Computed values

We ran r2SCAN-L on LaPt3Al2 in P6/mmm, No. 191 (remark: doubtful) and found that its density of states within about 0.4 eV of the Fermi level is 0.457 states/eV per atom.

When NbVAu2 in P4/mmm is calculated with DFT-r2SCAN, the density of states within about 0.4 eV of the Fermi level is 1.010 states/eV per atom, the highest zone-centre vibration of the computed cell is 212.1 cm⁻¹ and the energy of mixing from NbAu and VAu in the P4/mmm structure is 14.10 meV/atom.

We ran LAK on YPdHgGe2 in F222 and found that its density of states within about 0.4 eV of the Fermi level is 0.239 states/eV per atom.

When Zr3TiSe2Te6 in P2/m (-1% biaxial strain in the (001) plane) is calculated with DFT-r2SCAN, the density of states within about 0.4 eV of the Fermi level is 0.297 states/eV per atom.

We ran DFT-PBEsol on Pt2CoNiCu2Al4 in Cm, No. 8 and found that its density of states within about 0.4 eV of the Fermi level is 0.564 states/eV per atom, its shear modulus (Hill average) is 51.54 GPa, its Young's modulus (Hill average) is 139.4 GPa, its highest zone-centre vibration of the computed cell is 401.8 cm⁻¹, its energy of mixing from PtNiCuAl2 and PtCoCuAl2 in the P3m1 structure is 0.422 meV/atom and its Poisson's ratio (Hill average) is 0.352.

When hcp Mg in P6_3/mmc, No. 194 is calculated with DFT (LDA), the density of states within about 0.4 eV of the Fermi level is 0.373 states/eV per atom.

When LaCoSi in P4/nmm is calculated with DFT-r2SCAN, the density of states within about 0.4 eV of the Fermi level is 0.609 states/eV per atom, the spin polarisation near the Fermi level is 12.01 % and the largest spin moment on one atom is 0.657 μB.

When TaNb4Mo in Cmmm, No. 65 is calculated with DFT-r2SCAN, the density of states within about 0.4 eV of the Fermi level is 1.167 states/eV per atom, the highest zone-centre vibration of the computed cell is 231.9 cm⁻¹ and the energy of mixing from Nb5Mo and Ta5Mo in the Cmmm structure is -7.185 meV/atom.